InAsAlP3 [P3m1] by PBEsol (remark: doubtful) => electronic density of states near the Fermi level (within about 0.2 eV) 0.170 states/eV per atom